Simulation summary

We ran PET-OMat-S (machine-learned potential) on RuPt [R-3m, rhombohedral] and found that its E_f is -0.01 eV atom⁻¹.
When K4H3F [I4/mmm, tetragonal] (under 6 GPa pressure) is calculated with r2SCAN meta-GGA (remark: without LO-TO splitting), the maximum zone-center phonon frequency (no LO-TO splitting) is 827 1/cm.
When WMoIrCo [Pmmm, orthorhombic] (biaxial ε∥ = +1.2%, (001) plane) is calculated with PET-OMat-S (machine-learned potential), the lowest Γ-point phonon frequency excluding acoustic modes (imaginary reported as negative) is 117.1 1/cm.
When Ti4AgAl3 [I4/mmm] is calculated with HISS, the volume per atom is 16.2 A^3/atom.
When Fr2K3I2Br3 [C2/m, monoclinic] is calculated with DFT (PBEsol), the transverse wave speed cT in a polycrystalline solid is 1.163 km s⁻¹ and the θD^el is 109.1 K.
We ran r2SCAN meta-GGA on ZrRuCu2 [P4/mmm, tetragonal] and found that its volumetric mass density is 9.219 g cm⁻³, its mean nearest-neighbor separation is 2.629 Å, its unit-cell parameter a is 3.718 Å, its c lattice constant is 4.161 Å and its average distance from the Cu site to its 12 nearest neighbors is 2.737 Å.
We ran r2SCAN meta-GGA on Pb2GeSiO8 [C2/m] and found that its computed min. direct gap is 0.341 eV.
Experiment gives MgTe (phase not stated) at ambient pressure a band gap of 3.49 eV. We ran HSE06 hybrid DFT on MgTe [P42/mnm, tetragonal] (under 2 GPa pressure) and found that its computed E_gap is 3.46 eV.
When Ti6Se5O [P-62m] is calculated with BEEF-vdW (remark: doubtful: the cell and its end members may not have kept one structure), the ΔE_mix vs. P-6m2 TiO and P-6m2 TiSe is 155.8 meV per atom.
We ran HSE06 hybrid DFT on Na2TlInBr4 [P2/m] (-1.5% uniaxial strain along [100]) and found that its lowest Γ-point phonon frequency excluding acoustic modes (imaginary reported as negative) is 27.42 1/cm.
When CaLa2GeO [P4/mmm, tetragonal] is calculated with DFT (PBEsol), the DOS within ~0.2 eV of EF is 0.819 states/eV per atom, the Hill shear modulus is 35.86 GPa, the VRH-averaged elastic modulus E is 92.64 GPa, the elastic constant C11 is 145.5 GPa, the elastic constant C12 is 31.76 GPa and the elastic constant C13 is 48.02 GPa.
When CaSnSSe [Pmm2, orthorhombic] is calculated with DFT (PBEsol), the B0 is 50 GPa.
We ran r2SCAN meta-GGA on In2GaAsPSb [Cm, monoclinic] (strained +2.25% in shear between [100] and [010]) and found that its mean nearest-neighbor separation is 2.505 Å, its minimum first-shell distance around As is 2.513 Å and its longest As bond length in the first coordination shell is 2.651 Å.
When Sc4RuCo [I422, tetragonal] is calculated with r2SCAN meta-GGA, the lowest Γ-point phonon frequency excluding acoustic modes (imaginary reported as negative) is 79.40 1/cm.
When Sc2CuIn [P4/mmm, tetragonal] (under 1 GPa pressure) is calculated with HSE03 (remark: doubtful; without LO-TO splitting), the maximum zone-center phonon frequency (no LO-TO splitting) is 227 1/cm.
We ran r2SCAN meta-GGA on Ga2AlAs3 [P-3m1] (on the lattice of In2AlAs3) and found that its product of resistivity and electron mean free path along the c direction is 10.33 10⁻¹⁶ Ω m².